Calculated properties

| formula | symmetry | system | theory | remark | result |
|---|---|---|---|---|---|
| α-quartz SiO2(0001) with 9.7 geminal silanols per nm², Cl-substituted at 6.3 OH sites per nm² | - | one impact of a neutral 50 eV Ar atom, θ = 0°, aim point 0.1 Å from the topmost Si atom, impact parameters 1.97 Å to Cl at 2.7 Å above the top and 1.32 Å to H at 1.7 Å above the top, T = 0 K | r2SCAN+rVV10 on r2SCAN geometries | not checked against measurements; a longer run might end differently; one trajectory, not a mean | lasting change in total energy on going from the undisturbed target and free incident particle to the relaxed target plus any departed particles at rest 3.58 eV |
| aqueous-phase reaction between HF and SiH(OH)(GeH3)2 forming SiHF(GeH3)2 and H2O | - | 1 M undissociated species in pure water, implicit solvent only | r2SCAN-D4/SMD//B3LYP-D4 | checked against only a few measurements; the continuum hydrates HF too weakly | ΔrG(25 °C) -32.7 kJ mol⁻¹ |
| amorphous Ga-Zn oxide (Ga:Zn = 1:2) | - | O atom (bonded to 1 Ga and 3 Zn; 3.78 Å from the defect) at an O vacancy holding two H (charge +2; as one H on metal and a hydroxyl; the missing O was bonded to 1 Ga and 3 Zn; nearest metals Ga at 1.7 Å, Zn at 2.1 Å, Zn at 2.3 Å, Zn at 2.9 Å and Ga at 3.4 Å) | DFT-r2SCAN | such values missed their lab check; a learned potential made the glass | ¹⁷O quadrupole coupling constant (C_Q) 2.65 MHz; η (EFG) 0.67 |
| reaction Ti(C6H6)* → Ti(cyclo[CCHCHCHCHCH])* + H* on Si/Ti-terminated C54-TiSi2(131) (axes a < b < c) | - | - | harmonic transition-state theory on r2SCAN+rVV10//rev-vdW-DF2 | the same calculation in rev-vdW-DF2 missed its lab check on barriers | lg(k_fwd/s⁻¹) at 200 °C 3.7; lg(k_fwd/s⁻¹) at 300 °C 5.3; lg(k_fwd/s⁻¹) at 400 °C 6.4; log10 of the backward rate constant in site⁻¹ s⁻¹ at 300 °C and unit coverages 7.6 |
| a-In-Ga-O (cation ratio In:Ga = 2:1) | - | In atom (bonded to 7 O at 2.08 to 2.38 Å), undefected host, quenched structure no. 8 | LAK on r2SCAN geometries | such values missed their lab check, which had only other elements; a learned potential made the glass | indium-115 quadrupolar coupling C_Q -254 MHz |
| MgO | Fm-3m | Cu dopant on a Mg site (Cu_Mg), q = -1 | HSE06 (partly with r2SCAN force constants) + T-matrix | not checked against measurements; the defect's scattering is probably a little low; a charged defect's resonance can depend on the cell's size | f_res,min from the phonon scattering phase shifts, sharp or broad resonance 3.3 THz |
| a bilayer of α-In2Se3-type Al2Se3 (fourfold side down) in AbBcA BcCaB stacking | - | sites lettered from the bottom, anions in capitals | r2SCAN+rVV10 | rough, as the gap is nearly or fully closed | vertical distance between the nearest atomic planes of adjacent layers 3.331 Å; interlayer shear mode of rigid layers 13.4 cm⁻¹; rigid-layer breathing mode frequency 25.0 cm⁻¹ |
| alpha-SnO | P4/nmm | F on O's site next to interstitial H, charge +2, atom: F with 4 Sn at 2.26 to 2.48 Å and 4 O at 2.51 to 2.72 Å, part of the defect | HSE06 ΔSCF on r2SCAN geometries | such values missed their lab check, which had only other elements | F 1s XPS chemical shift vs. F on the O site (q = +1) -0.10 eV |
| exchange reaction WCl6(g) + Al(N(CH3)2)3(g) → W(N(CH3)2)Cl5(g) + Al(N(CH3)2)2Cl(g) | - | - | ωB97X-D3(BJ) | - | length of the first reactant's tungsten–chlorine bond undergoing reaction 2.27 Å; MBO of the reacting W–Cl bond in reactant 1 1.17; Hirshfeld partial charge on the W atom of the first reactant 0.57 e; bond distance d(Al–N) (reactant 2, reacting bond) 1.78 Å; Al–N Mayer bond order in the second reactant (reacting bond) 1.11; Hirshfeld charge on Al in the second reactant 0.58 e |
| CHCHCCHCHC(ads) → CHCHCCH(ads) + CHC(ads) on Rh(100) | - | - | RPBE//rev-vdW-DF2 | - | energy barrier for the surface reaction from the adsorbed initial state 1.14 eV |
| CuAu-I ordered In0.5Ga0.5As | - | Cr dopant on a Ga site (Cr_Ga), spin-polarized, total moment 3 μB at charge state 0 and 4 μB at charge state -1 | DFT-HSE06 | such values missed their lab check | relaxation energy in charge state 0, from the equilibrium geometry of charge state -1 0.15 eV; dimensionless Huang–Rhys coupling constant S for the defect relaxing in charge state 0 from its charge -1 geometry 12; effective phonon frequency ħΩ for charge state 0 in the 0/-1 configuration coordinate diagram 11 meV; relaxation energy in charge state -1, from the equilibrium geometry of charge state 0 0.15 eV; dimensionless Huang–Rhys coupling constant S for the defect relaxing in charge state -1 from its charge 0 geometry 12; effective phonon frequency ħΩ for charge state -1 in the 0/-1 configuration coordinate diagram 11 meV |
| supported Nb_4 cluster on θ-TaN(0001) terminated by a complete NH layer at the next N positions | - | most stable cluster geometry obtained, surface reaction not included | DFT-PBEsol | the same calculation in r2SCAN+rVV10 missed its lab check; a larger cell may hold a lower, longer shape; rests on an intact structure that is metastable against reacting with the surface; the program warned about an electronic state; an idealized termination | average binding energy per atom of the supported cluster, free-atom reference (positive = bound) 5.79 eV |